First-principles data

- tetragonal WTeMo₂O₁₂ (space group I4mm), +2% biaxial strain in the (001) plane: SevenNet-l3i5 (machine-learned potential) total energy per atom referenced to zero strain 16.86 meV per atom, mean biaxial stress (tension positive) 9.036 GPa
- ZnS (space group P63mc), -0.8% biaxial strain in the (0001) plane: r2SCAN meta-GGA total energy per atom referenced to zero strain 1.319 meV per atom, mean biaxial stress (tension positive) -1.264 GPa
- zinc oxide ZnO, +2.4% uniaxial strain along [0001]: DFT (PBE) total energy per atom referenced to zero strain 3.089 meV per atom, σ (uniaxial, tension positive) 3.647 GPa
- tetragonal Cs₂MgH₂F₂ (space group I4/mmm), +3% uniaxial strain along [001]: DFT-LDA total energy per atom referenced to zero strain 1.857 meV per atom, σ (uniaxial, tension positive) 1.040 GPa
- orthorhombic barium lead zirconium oxide BaPbZr₂O₆ (space group Pmm2), -1.5% uniaxial strain along [001]: rVV10 total energy per atom referenced to zero strain 2.249 meV per atom, σ (uniaxial, tension positive) -3.110 GPa
- tetragonal potassium indium selenide KInSe₂ (space group I-42d), +2% biaxial strain in the (001) plane, other dimensions held: PET-OMat-S (machine-learned potential) total energy per atom referenced to zero strain 5.126 meV per atom, mean biaxial stress (tension positive) 1.124 GPa
- orthorhombic tantalum niobium oxide TaNbO₅ (space group Pmn2₁), +2.4% biaxial strain in the (001) plane, other dimensions held: PET-MAD-S 1.6 (machine-learned potential) total energy per atom referenced to zero strain 15.91 meV per atom, mean biaxial stress (tension positive) 7.012 GPa
- trigonal Si₃CGe₂ (space group P3m1), +2.25% biaxial strain in the (0001) plane: DFT (PBEsol) total energy per atom referenced to zero strain 9.189 meV per atom, mean biaxial stress (tension positive) 3.877 GPa
- wurtzite GaP (space group P6₃mc), +2.4% uniaxial strain along [11-20], other dimensions held: GFN1-xTB (tight binding) total energy per atom referenced to zero strain 4.783 meV per atom, σ (uniaxial, tension positive) 2.787 GPa
- trigonal AuCu₃Sn₄ intermetallic (space group P-3m1), +1.2% shear strain between [11-20] and [1-100]: PET-MAD-S 1.6 (machine-learned potential) total energy per atom referenced to zero strain 0.161 meV per atom, shear stress σs 0.212 GPa
- indium arsenide InAs, +2.4% biaxial strain in the (111) plane, other dimensions held: PW91 (remark: doubtful: it includes the strain energy of another functional's geometry) total energy per atom referenced to zero strain -6.167 meV per atom
- GaSbP6 (space group R3m), +1% biaxial strain in the (0001) plane: PET-OMAD-S (machine-learned potential) total energy per atom referenced to zero strain 1.415 meV per atom, mean biaxial stress (tension positive) 1.171 GPa
- 4H-ZnSe, +3.6% biaxial strain in the (0001) plane: SevenNet-0 (machine-learned potential) total energy per atom referenced to zero strain 19.73 meV per atom, mean biaxial stress (tension positive) 3.530 GPa
- monoclinic PtNi₃Ge₂Si₂ (space group Pm), +1% uniaxial strain along [001]: MACE-MPA-0 (machine-learned potential) total energy per atom referenced to zero strain 0.455 meV per atom, σ (uniaxial, tension positive) 1.071 GPa
- monoclinic SnSi₂O₆ (space group C2), +2.4% biaxial strain in the (100) plane, other dimensions held: SevenNet-l3i5 (machine-learned potential) total energy per atom referenced to zero strain 3.631 meV per atom, mean biaxial stress (tension positive) 1.577 GPa
- wurtzite SiC, +2% biaxial strain in the (11-20) plane: MEAM (force field) total energy per atom referenced to zero strain 13.01 meV per atom, mean biaxial stress (tension positive) 9.782 GPa
- tetragonal lead tin sulfide PbSn₄S₅ (space group I4/mmm), -1% uniaxial strain along [110]: MACE-MPA-0 (machine-learned potential) total energy per atom referenced to zero strain 0.892 meV per atom, σ (uniaxial, tension positive) -1.130 GPa
- trigonal W₃MoS₇Se (space group P3m1), +2% biaxial strain in the (0001) plane: optB88-vdW total energy per atom referenced to zero strain 12.41 meV per atom, mean biaxial stress (tension positive) 5.118 GPa
- Mo₂SeTe₃, two-dimensional crystal, -1% uniaxial strain along a shortest lattice vector: DFT (PBE) total energy per atom referenced to zero strain 1.063 meV per atom, in-plane uniaxial stress (+ tensile, − compressive) -0.888 N/m
- AlBNP (space group P-6m2), -1.6% biaxial strain in the (0001) plane: PBE+D3(BJ) total energy per atom referenced to zero strain 14.20 meV per atom, mean biaxial stress (tension positive) -10.42 GPa
- monoclinic SnGe₅N₈ (space group Pm), +1.2% biaxial strain in the (001) plane: DFT (PBEsol) total energy per atom referenced to zero strain 2.882 meV per atom, mean biaxial stress (tension positive) 3.070 GPa
- lead oxide PbO, two-dimensional crystal, +0.75% biaxial strain in its plane: r²SCAN+rVV10+SOC total energy per atom referenced to zero strain 0.886 meV per atom, mean in-plane stress (σxx + σyy)/2 (negative in compression) 0.485 N/m
- monoclinic GeSiN₂O (space group Cm), -3.6% biaxial strain in the (001) plane, other dimensions held: SCAN total energy per atom referenced to zero strain 34.59 meV per atom, mean biaxial stress (tension positive) -12.18 GPa
- monoclinic Mg₁₀TlGa intermetallic (space group C2), -1.5% biaxial strain in the (001) plane: LAK (remark: doubtful) total energy per atom referenced to zero strain 2.231 meV per atom
- 1:2 ordered perovskite Ba₃MgNb₂O₉, -2.4% uniaxial strain along [0001]: SevenNet-l3i5 (machine-learned potential) total energy per atom referenced to zero strain 5.480 meV per atom, σ (uniaxial, tension positive) -5.178 GPa
- 2H-WSe₂, -1.6% biaxial strain in the (0001) plane: PET-OMAD-S+D3(BJ) (machine-learned potential) total energy per atom referenced to zero strain 8.024 meV per atom, mean biaxial stress (tension positive) -4.340 GPa
- hessite (Ag₂Te), -0.75% biaxial strain in the (001) plane: SevenNet-l3i5 (machine-learned potential) total energy per atom referenced to zero strain 0.524 meV per atom, mean biaxial stress (tension positive) -0.475 GPa
- triclinic Li₃AlAs₂Mo₂O₁₄ (space group P-1), +2.4% uniaxial strain along [001]: SevenNet-0+D3(BJ) (machine-learned potential) total energy per atom referenced to zero strain 1.833 meV per atom, σ (uniaxial, tension positive) 1.845 GPa
- luzonite-type InGa₃As₄, -2.4% biaxial strain in the (001) plane: DFT (PBEsol) (remark: doubtful) total energy per atom referenced to zero strain 9.270 meV per atom
- tetragonal TaNbCo₆ intermetallic (space group P4/mmm), +1.6% biaxial strain in the (001) plane: DFT (PBEsol) (remark: doubtful) total energy per atom referenced to zero strain 7.495 meV per atom
- gamma-P3N5 (space group Imm2), +1.2% biaxial strain in the (001) plane: DFT (PBEsol) total energy per atom referenced to zero strain 4.328 meV per atom, mean biaxial stress (tension positive) 6.410 GPa
- monoclinic AuIn₂Sn₂ intermetallic (space group C2/c), +2.4% uniaxial strain along [001]: PET-OMat-S (machine-learned potential) total energy per atom referenced to zero strain 1.317 meV per atom, σ (uniaxial, tension positive) 0.677 GPa